DFT results

| Compound | Space group | Method | Enthalpy of formation [eV per atom] |
|---|---|---|---|
| Sr$_{2}$Co(SeO$_{3}$)$_{3}$ | P$\bar{1}$, No. 2 | r2SCAN+U | -1.8 |
| BaMn$_{3}$(PO$_{4}$)$_{3}$ | Imma, No. 74 | r2SCAN+U | -2.6 |